Simulation summary

formula; symmetry; theory; remark; result
CrXeF6; P21/c; the RPA on the spins' coupling (on r²SCAN+U's orbitals); too small to rank the orders; E_AFM − E_FM (RPA) -2 meV per magnetic atom
Co5TeO7; P2_1; the RPA on the spins' coupling (on r²SCAN+U's orbitals); -; E_AFM − E_FM (RPA) -76 meV per magnetic atom
VOF; P-1; the RPA on the spins' coupling (on r²SCAN+U's orbitals); -; E_AFM − E_FM (RPA) -60 meV per magnetic atom
hohmannite (Fe2O(SO4)2·8H2O); -; the RPA on the spins' coupling (on r²SCAN+U's orbitals); -; "E_AFM − E_FM (RPA) -117 meV per magnetic atom; RPA superexchange coupling across one anion -58.7 meV"
CuTi2O5; C2/c; the RPA on the spins' coupling (on r²SCAN+U's orbitals); -; "E_AFM − E_FM (RPA) -10 meV per magnetic atom; RPA superexchange coupling across one anion -4.9 meV"
Co2Sr3O5Br2; Cmce; the RPA on the spins' coupling (on r²SCAN+U's orbitals); -; E_AFM − E_FM (RPA) -247 meV per magnetic atom